alpha-quartz GeO2 [P3121], Al on Ge's site next to Y on Ge's site, charge -1, spin 1/2, about C1 symmetry, nucleus: Ge with 4 O at 1.71 to 1.75 Å, 3.58 Å from the atom with the most spin
functional: DD-PBE0 on HSE06 geometries
⁷³Ge quadrupolar coupling constant: 23.5 MHz
site spin magnetisation (Voronoi-cell integration): -0.001 electrons